First-principles data

At the r²SCAN level, Mg4Sc5 (P6_3/mcm, hexagonal) shows a 3d-projected electron count per Sc site in the occupied bands of 2.0 and a barycentre of the filled part of the Sc 3d band referenced to the Fermi energy of -0.85 eV.

According to r²SCAN+rVV10, K4CdAs2 (R-3m) has a 3p-projected electron count per K site in the occupied bands of 6.0, a normalized first moment of the occupied K 3p projected density of states about the VBM of -14.40 eV, a 4d-projected electron count per Cd site in the occupied bands of 9.9, a normalized first moment of the occupied Cd 4d projected density of states about the VBM of -8.43 eV, a 4s-projected electron count per As site in the occupied bands of 1.8 and a normalized first moment of the occupied As 4s projected density of states about the VBM of -9.14 eV.